First-principles data

Compound & Case & Functional & Remark & Segregation energy from its most stable form, off the lattice sites beside an empty Cu site, in bulk CuAl2 (negative if bound) (most stable site) [eV] \\
\hline
Al-terminated θ-CuAl$_2$(001)/Ta-terminated TaN(0001) (WC type) coincidence interface with Cl on the Cu site & one solute per 1.08 nm² of interface, lattice-matched at 3:15 surface cells with a 15° twist, mismatch strain of 0.1% and -3.7% taken up by TaN & RPBE & not checked against measurements; an idealized interface, with no sites tried inside the TaN; the solute relaxes over 1 Å off that site & -1.59 \\